| Compound | Case | Method | Remark | QCC C_Q for Zn-67 [MHz] |
|---|---|---|---|---|
| non-crystalline In-Zn oxide of metal composition In:Zn = 1:2 | Zn atom (bonded to 4 O; 3.95 Å from the defect) at an O vacancy (charge 0; the missing O was bonded to 3 In and 1 Zn; nearest metals In at 1.2 Å, Zn at 2.1 Å, In at 2.3 Å, In at 3.1 Å and In at 3.2 Å) | LAK on r2SCAN geometries | such values missed their lab check; a learned potential made the glass; the structure isn't a minimum in HSE06 | 18.6 |